Q: What does DFT-r2SCAN give for In4Se5S (I-4m2)?
A: The density is 5.48 g/cm³, the energy above competing phases is 11 meV/atom and the cohesive energy is 3.21 eV/atom.

Task: estimate the r2SCAN+rVV10 result for Rb2K4Mg3Si3Te6Se6 (Cmm2).
Answer: density 3.99 g/cm³, energy above competing phases 17 meV/atom and cohesive energy 3.39 eV/atom

Task: estimate the DFT-r2SCAN result for GaCo₂GeSb (P3m1, No. 156).
Answer: density 8.50 g/cm³, cohesive energy 3.67 eV/atom and states at Fermi level 0.531 per eV per atom

Task: estimate the DFT-r2SCAN result for SrSn3Nb8O24 (C2).
Answer: density 5.57 g/cm³, energy above competing phases 10 meV/atom and cohesive energy 6.36 eV/atom